Simulation summary

When alpha-manganese molybdate is calculated with r2SCAN+U (remark: not an altermagnet), the spin polarisation of a current along its best direction is 0.00 %, the largest altermagnetic splitting is 0.00 eV and the mean altermagnetic splitting is 0.000 eV.

When Gd$_{3}$BiO$_{3}$ (gadolinium bismuth oxide) (space group C2/m, No. 12) is calculated with r2SCAN meta-GGA (remark: not an altermagnet), the spin polarisation of a current along its best direction is 0.00 %, the largest altermagnetic splitting is 0.00 eV and the mean altermagnetic splitting is 0.000 eV.

We ran r2SCAN meta-GGA on LaMn$_{2}$Si$_{2}$ (lanthanum manganese silicide) (space group I4/mmm, No. 139) (remark: not an altermagnet) and found that its spin polarisation of a current along its best direction is 0.00 %, its largest altermagnetic splitting is 0.00 eV and its mean altermagnetic splitting is 0.000 eV.

When CuFeO(PO$_{4}$) (space group Pnma, No. 62) is calculated with r2SCAN meta-GGA (remark: not an altermagnet), the spin polarisation of a current along its best direction is 0.00 %, the largest altermagnetic splitting is 0.00 eV and the mean altermagnetic splitting is 0.000 eV.

When the Ni-Ir compound Ni$_{4}$Ir$_{3}$ (space group I4/mmm, No. 139) is calculated with r2SCAN meta-GGA (remark: not an altermagnet), the spin polarisation of a current along its best direction is 0.00 %, the largest altermagnetic splitting is 0.00 eV and the mean altermagnetic splitting is 0.000 eV.

When Bi$_{2}$NiO$_{6}$ (bismuth nickel oxide) (space group P4$_{2}$/mnm, No. 136) is calculated with r2SCAN+U (remark: not an altermagnet), the spin polarisation of a current along its best direction is 0.00 %, the largest altermagnetic splitting is 0.00 eV and the mean altermagnetic splitting is 0.000 eV.

When La2MnH6 (space group Fm-3m) is calculated with r2SCAN meta-GGA (remark: not an altermagnet), the spin polarisation of a current along its best direction is 0.00 %, the largest altermagnetic splitting is 0.00 eV and the mean altermagnetic splitting is 0.000 eV.

We ran r2SCAN meta-GGA on the Nd-Cu-Hg compound Nd$_{2}$Cu$_{2}$Hg (space group Cmmm, No. 65) (remark: not an altermagnet) and found that its spin polarisation of a current along its best direction is 0.00 %, its largest altermagnetic splitting is 0.00 eV and its mean altermagnetic splitting is 0.000 eV.

We ran r2SCAN meta-GGA on Gd$_{2}$O$_{2}$Te (gadolinium oxytelluride) (space group I4/mmm, No. 139) (remark: not an altermagnet) and found that its spin polarisation of a current along its best direction is 0.00 %, its largest altermagnetic splitting is 0.00 eV and its mean altermagnetic splitting is 0.000 eV.

When double perovskite Sr$_{2}$CrSbO$_{6}$ (space group C2/m, No. 12) is calculated with r2SCAN+U (remark: not an altermagnet), the spin polarisation of a current along its best direction is 0.00 %, the largest altermagnetic splitting is 0.00 eV and the mean altermagnetic splitting is 0.000 eV.

We ran r2SCAN meta-GGA on the Co-Ir compound CoIr$_{5}$ (space group Cmmm, No. 65) (remark: not an altermagnet) and found that its spin polarisation of a current along its best direction is 0.00 %, its largest altermagnetic splitting is 0.00 eV and its mean altermagnetic splitting is 0.000 eV.

We ran r2SCAN+U on Cr$_{2}$F$_{5}$ (chromium(II,III) fluoride) (space group C2/c, No. 15) (remark: not an altermagnet) and found that its spin polarisation of a current along its best direction is 0.00 %, its largest altermagnetic splitting is 0.00 eV and its mean altermagnetic splitting is 0.000 eV.

We ran r2SCAN meta-GGA on KYMnWO$_{6}$ (space group P2$_{1}$, No. 4) (remark: not an altermagnet) and found that its spin polarisation of a current along its best direction is 0.00 %, its largest altermagnetic splitting is 0.00 eV and its mean altermagnetic splitting is 0.000 eV.

We ran r2SCAN+U on perovskite potassium vanadium trifluoride (remark: not an altermagnet) and found that its spin polarisation of a current along its best direction is 0.00 %, its largest altermagnetic splitting is 0.00 eV and its mean altermagnetic splitting is 0.000 eV.

We ran r2SCAN meta-GGA on the Mn-Fe compound Mn$_{3}$Fe$_{5}$ (space group Cmmm, No. 65) (remark: not an altermagnet) and found that its spin polarisation of a current along its best direction is 0.00 %, its largest altermagnetic splitting is 0.00 eV and its mean altermagnetic splitting is 0.000 eV.

When GdCoC (gadolinium cobalt carbide) (space group P4$_{2}$/mmc, No. 131) is calculated with r2SCAN meta-GGA (remark: not an altermagnet), the spin polarisation of a current along its best direction is 0.00 %, the largest altermagnetic splitting is 0.00 eV and the mean altermagnetic splitting is 0.000 eV.

When Li2CeMnO4 (space group I-4m2) is calculated with r2SCAN+U (remark: not an altermagnet), the spin polarisation of a current along its best direction is 0.00 %, the largest altermagnetic splitting is 0.00 eV and the mean altermagnetic splitting is 0.000 eV.

When the Fe-Al compound Fe$_{5}$Al$_{8}$ (space group I$\bar{4}$3m, No. 217) is calculated with r2SCAN meta-GGA (remark: not an altermagnet), the spin polarisation of a current along its best direction is 0.00 %, the largest altermagnetic splitting is 0.00 eV and the mean altermagnetic splitting is 0.000 eV.

When NdCo12B6 (space group R-3m) is calculated with r2SCAN meta-GGA (remark: not an altermagnet), the spin polarisation of a current along its best direction is 0.00 %, the largest altermagnetic splitting is 0.00 eV and the mean altermagnetic splitting is 0.000 eV.

We ran r2SCAN meta-GGA on MnN (manganese mononitride) (space group F$\bar{4}$3m, No. 216) (remark: not an altermagnet) and found that its spin polarisation of a current along its best direction is 0.00 %, its largest altermagnetic splitting is 0.00 eV and its mean altermagnetic splitting is 0.000 eV.

When double perovskite strontium copper tellurate is calculated with r2SCAN meta-GGA (remark: not an altermagnet), the spin polarisation of a current along its best direction is 0.00 %, the largest altermagnetic splitting is 0.00 eV and the mean altermagnetic splitting is 0.000 eV.

We ran r2SCAN meta-GGA on Co$_{3}$ZnN (cobalt zinc nitride) (space group Pm$\bar{3}$m, No. 221) (remark: not an altermagnet) and found that its spin polarisation of a current along its best direction is 0.00 %, its largest altermagnetic splitting is 0.00 eV and its mean altermagnetic splitting is 0.000 eV.

When the Mn-Ni-Al compound MnNi$_{6}$Al (space group P4/mmm, No. 123) is calculated with r2SCAN meta-GGA (remark: not an altermagnet), the spin polarisation of a current along its best direction is 0.00 %, the largest altermagnetic splitting is 0.00 eV and the mean altermagnetic splitting is 0.000 eV.

When L12 Fe$_{3}$Ga (space group Pm$\bar{3}$m, No. 221) is calculated with r2SCAN meta-GGA (remark: not an altermagnet), the spin polarisation of a current along its best direction is 0.00 %, the largest altermagnetic splitting is 0.00 eV and the mean altermagnetic splitting is 0.000 eV.